{"formula": "a-In–Ga–Zn–O with cation ratio In:Ga:Zn = 1:1:2", "case": "O atom (of a hydroxyl; neighbours Zn at 2.08 Å (which has 5 O), Zn at 2.10 Å (4 O), In at 2.35 Å (3 O); H at 0.969 Å; 0.97 Å from the defect) at interstitial H (charge -1; as a hydroxyl; nearest metals Zn at 2.3 Å, Zn at 2.5 Å, Zn at 2.6 Å, In at 2.9 Å and Zn at 2.9 Å)", "xc": "r2SCAN", "remark": "such values missed their lab check; a learned potential made the glass; it may ionize in a larger cell; metals trap two of the electrons, and in HSE06 such forms are almost never as stable as charge +1; includes a lasting rearrangement of the glass", "nuclear quadrupole coupling constant C_Q of ¹⁷O [MHz]": -6.74, "EFG asymmetry parameter η": 0.44}